[r²SCAN] SnTe2 (space group Pa-3, no. 205), (111) in-plane biaxial strain of +3%, no out-of-plane cell relaxation: average nearest-neighbour interatomic distance = 2.943 Å, minimum distance from Sn to its nearest neighbors = 3.267 Å, maximum first-shell bond length around tin = 3.296 Å
[r²SCAN] ZrTaNi2Ge4 (space group P4mm, no. 99), shear strain of +3.6% between the [001] and [100] directions: average nearest-neighbour interatomic distance = 2.511 Å, minimum distance from Ge to its nearest neighbors = 2.331 Å, maximum first-shell bond length around germanium = 2.913 Å
[r²SCAN] Hf5ZrSe8 (space group P1, no. 1), uniaxial [001] strain of +1%, laterally clamped: average nearest-neighbour interatomic distance = 2.676 Å, minimum distance from Se to its nearest neighbors = 2.642 Å, maximum first-shell bond length around selenium = 2.929 Å
[r²SCAN] scheelite-type CaWO4, uniaxial [001] strain of +3%, laterally clamped: average nearest-neighbour interatomic distance = 1.913 Å, minimum distance from O to its nearest neighbors = 1.800 Å, maximum first-shell bond length around oxygen = 1.800 Å
[r²SCAN] NaGaAsH (space group P63mc), on the lattice of NaGaPH: average nearest-neighbour interatomic distance = 1.996 Å, average distance from the As site to its 3 nearest neighbors = 2.398 Å
[HSE06] Zn5HgSe3Te3 (space group P3m1, no. 156), shear strain of +4.5% between the [11-20] and [1-100] directions: average nearest-neighbour interatomic distance = 2.538 Å, minimum distance from Se to its nearest neighbors = 2.467 Å, maximum first-shell bond length around selenium = 2.657 Å
[HSE06+D3] C7H6N4Se3 (space group P-1, no. 2), lattice parameters set to C7H6N4S3 values: average nearest-neighbour interatomic distance = 1.319 Å, average distance from the Se site to the atoms in its nearest-neighbour shell = 2.105 Å
[r²SCAN] Hf2Ni3Cu3 (space group R32), on the lattice of Ti2Ni3Cu3: average nearest-neighbour interatomic distance = 2.382 Å, average distance from the Hf site to its 12 nearest neighbors = 2.601 Å
[r²SCAN] Ag2CO3 (space group P2_1/m, no. 11), uniaxial [100] strain of +1.5%, laterally clamped: average nearest-neighbour interatomic distance = 1.601 Å, minimum distance from C to its nearest neighbors = 1.289 Å, maximum first-shell bond length around carbon = 1.303 Å
[PBEsol] MnFeCd (space group Pnma, no. 62), lattice parameters set to MnFeGa values (remark: doubtful): average nearest-neighbour interatomic distance = 2.369 Å, average distance from the Cd site to its 12 nearest neighbors = 2.675 Å
[r²SCAN] SrLaAg2Si2 (space group Pmma), on the lattice of SrLaZn2Si2: average nearest-neighbour interatomic distance = 2.717 Å, average distance from the Ag site to its 3 nearest neighbors = 2.442 Å
[PBEsol] Mg3CdPbSeTe4 (space group Cm, no. 8), lattice parameters set to Mg3CdHgSeTe4 values: average nearest-neighbour interatomic distance = 2.684 Å, average distance from the Pb site to its 4 nearest neighbors = 2.969 Å
[r²SCAN] WTiSeS3, ultrathin sheet: average nearest-neighbour interatomic distance = 2.427 Å, separation of the outermost nuclei along the surface normal = 3.237 Å, a-axis length = 3.265 Å, b-axis lattice constant = 5.748 Å, average distance from the Ti site to its 6 nearest neighbors = 2.479 Å
[r²SCAN] PdIn (space group Pm-3m, no. 221), (110) in-plane biaxial strain of +3.6%, no out-of-plane cell relaxation: average nearest-neighbour interatomic distance = 2.868 Å, minimum distance from In to its nearest neighbors = 2.868 Å, maximum first-shell bond length around indium = 2.935 Å
[r²SCAN] Ca2ZnSb2 (space group C2/m, no. 12), (010) in-plane biaxial strain of +2%, no out-of-plane cell relaxation: average nearest-neighbour interatomic distance = 2.895 Å, minimum distance from Zn to its nearest neighbors = 2.689 Å, maximum first-shell bond length around zinc = 3.147 Å
[PBEsol] Ti2MnRu3 (space group P4/mmm, no. 123), lattice parameters set to V2MnRu3 values: average nearest-neighbour interatomic distance = 2.568 Å, average distance from the Ti site to its 14 nearest neighbors = 2.756 Å
[r²SCAN] NbV2W9 (space group Immm, no. 71), shear strain of +3.6% between the [010] and [001] directions: average nearest-neighbour interatomic distance = 2.661 Å, minimum distance from W to its nearest neighbors = 2.643 Å, maximum first-shell bond length around tungsten = 3.209 Å
[r²SCAN] Ge7S2SeTe4 (space group R3m, no. 160), (0001) in-plane biaxial strain of +1.6%, no out-of-plane cell relaxation: average nearest-neighbour interatomic distance = 2.726 Å, minimum distance from Ge to its nearest neighbors = 2.600 Å, maximum first-shell bond length around germanium = 3.315 Å
[r²SCAN] CrN (space group I4/mmm), +2% biaxial strain in the (110) plane, other dimensions held: average nearest-neighbour interatomic distance = 2.084 Å, minimum distance from N to its nearest neighbors = 2.084 Å, maximum first-shell bond length around nitrogen = 2.126 Å
[r²SCAN] Hf4Zn2Cd5 (space group P2/m, no. 10), lattice parameters set to Hf4Zn2In5 values: average nearest-neighbour interatomic distance = 2.797 Å, average distance from the Cd site to the atoms in its nearest-neighbour shell = 3.067 Å
[HSE06] rhombohedral Al4C3 (space group R-3m, no. 166), shear strain of +2.25% between the [0001] and [11-20] directions: average nearest-neighbour interatomic distance = 1.957 Å, minimum distance from C to its nearest neighbors = 1.913 Å, maximum first-shell bond length around carbon = 2.181 Å
[r²SCAN] Au8Li (space group I4/mmm, no. 139), lattice parameters set to Pt8Li values: average nearest-neighbour interatomic distance = 2.696 Å, average distance from the Au site to its 12 nearest neighbors = 2.763 Å
[PBEsol] MoMnIrGe (space group F-43m, no. 216), uniaxial [001] strain of +2%, laterally clamped (remark: doubtful): average nearest-neighbour interatomic distance = 2.626 Å, minimum distance from Ir to its nearest neighbors = 2.626 Å, maximum first-shell bond length around iridium = 2.626 Å
[HSE06] InGeP (space group P3m1, no. 156), (0001) in-plane biaxial strain of +1.5%, no out-of-plane cell relaxation: average nearest-neighbour interatomic distance = 2.485 Å, minimum distance from In to its nearest neighbors = 2.540 Å, maximum first-shell bond length around indium = 2.673 Å
[r²SCAN] TiNi6Ga (space group P4/mmm), +1.8% shear strain between [100] and [001]: average nearest-neighbour interatomic distance = 2.478 Å, minimum distance from Ti to its nearest neighbors = 2.495 Å, maximum first-shell bond length around titanium = 2.538 Å
[PBEsol] SrPb3Zr2S4Te4 (space group Amm2, no. 38), lattice parameters set to Ba3SrZr2S4Te4 values: average nearest-neighbour interatomic distance = 2.784 Å, average distance from the Pb site to its 9 nearest neighbors = 3.481 Å
[HSE06+D3] C10H14O4Pt (space group P-1, no. 2), (001) in-plane biaxial strain of -2.4%, no out-of-plane cell relaxation: average nearest-neighbour interatomic distance = 1.170 Å, minimum distance from Pt to its nearest neighbors = 1.975 Å, maximum first-shell bond length around platinum = 1.981 Å
[PBEsol] ErTi2Ga4 (space group I4/mmm, no. 139), (001) in-plane biaxial strain of +1.5%, no out-of-plane cell relaxation: average nearest-neighbour interatomic distance = 2.719 Å, minimum distance from Er to its nearest neighbors = 2.898 Å, maximum first-shell bond length around erbium = 2.898 Å
[r²SCAN] Y4Rh3Pt (space group P4/mmm, no. 123), (110) in-plane biaxial strain of +3%, no out-of-plane cell relaxation: average nearest-neighbour interatomic distance = 3.031 Å, minimum distance from Y to its nearest neighbors = 3.028 Å, maximum first-shell bond length around yttrium = 3.040 Å
[r2SCAN+D3(BJ)] NbMoS4 (space group R3m, no. 160), shear strain of +4.5% between the [11-20] and [1-100] directions: average nearest-neighbour interatomic distance = 2.419 Å, minimum distance from Mo to its nearest neighbors = 2.398 Å, maximum first-shell bond length around molybdenum = 2.439 Å
[r²SCAN] Ca2SnMg2Se5 (space group I4mm, no. 107), lattice parameters set to Pb2SnMg2Se5 values: average nearest-neighbour interatomic distance = 2.801 Å, average distance from the Ca site to its 6 nearest neighbors = 2.991 Å
[PBEsol] FeCoPdNi (space group P2/m, no. 10), (001) in-plane biaxial strain of +1%, no out-of-plane cell relaxation: average nearest-neighbour interatomic distance = 2.560 Å, minimum distance from Ni to its nearest neighbors = 2.560 Å, maximum first-shell bond length around nickel = 2.637 Å